Computed values

Calculations on Sb on Si's site near the interface of SiO2 on Si3N4 (1.3 Å into the amorphous SiO2 from interface 2, at a site bonded to 1 N + 3 O) with TASK (remark: one site in one model; shallow levels aren't counted) yield an equilibrium charge state for EF = E_VBM of a-Si₃N₄ of 0.00 e and a defect charge state with the Fermi level at the conduction band edge of amorphous Si₃N₄ of -1 e.
Calculations on near-interfacial V_N in an amorphous Al₂O₃/Si₃N₄ bilayer, both layers amorphous (5.2 Å into the amorphous Si3N4 from interface 2, at a site bonded to 3 Si) with TASK (remark: one site in one model; shallow levels aren't counted; the defect moves or rebonds away from this site; its rebonding leaves an atom further out short of a bond) yield an equilibrium charge state for EF = E_VBM of a-Si₃N₄ of 3 e and a defect charge state with the Fermi level at the conduction band edge of amorphous Si₃N₄ of -3 e.